Calculated properties

KRb3Li4Te4 [I4mm] by GLLB-SC (remark: doubtful) => direction-averaged hole mass mh (harmonic mean) 0.946 m0
La8Hg2Ag [#12] by PET-MAD-S 1.6 (machine-learned potential) (remark: doubtful: it relaxed to a cell whose proportions differ from the given one's by over 8%) => heat of formation -0.25 eV/atom
C10H10FeN4O10 [#2], at 1.5 GPa by mTASK => CBM effective mass 3.62 m0
ZrSn2S4Se2 [Cm], +0.8% uniaxial strain along [010] by TASK => direction-averaged hole mass mh (harmonic mean) 0.508 m0
B2 TaRu [#221] by GGA-PBEsol => DOS near EF (about ±0.2 eV) 1.525 states/eV per atom, average vF 3.357 10⁵ m/s
TaMoAuAl5 [#25], +0.5% biaxial strain in the (100) plane by TM => calculated band gap 0.00 eV
FeCo8 [#139], -1% uniaxial strain along [110] by GGA-PBEsol => cell length a 7.359 Å, cell parameter along the c axis 3.487 Å, density ρ 9.275 g cm⁻³, average nearest-neighbor distance 2.426 Å, minimum distance from Co to its nearest neighbors 2.416 Å, d_max from Co to its first coordination shell 2.486 Å
KTaF6 [R-3m] by PET-MAD-S 1.6 (machine-learned potential) => frequency of the lowest Γ-point optical mode (negative values denote imaginary frequencies) -110.1 cm-1
ZnBr2 (zinc(II) bromide), sheet by r²SCAN => mean in-plane stiffness (2D Young's modulus) 32.67 N/m
NbAu5 [#65], +2% biaxial strain in the (001) plane, other dimensions held by MS0 => DOS near EF (about ±0.2 eV) 0.761 states/eV per atom, elastic strain energy 14.55 meV/atom, average in-plane stress (tensile positive) 6.620 GPa
Cr2TaNbC4 [#166], R-3m order with 20% unlike pairs by r²SCAN => density ρ 8.719 g cm⁻³, average nearest-neighbor distance 2.152 Å, cell length a 3.103 Å, cell parameter along the c axis 58.36 Å
Ba5ZnCd5 [#38], -1% biaxial strain in the (001) plane by HSE06 => volume per atom 36.3 A^3/atom